## Zr12Ge5C8 [P-62m]
r2SCAN results
modulus of rigidity (G): 107 GPa
elastic modulus: 263 GPa

## Ti3Ga [I4/mmm]
r2SCAN results
modulus of rigidity (G): 66 GPa
elastic modulus: 166 GPa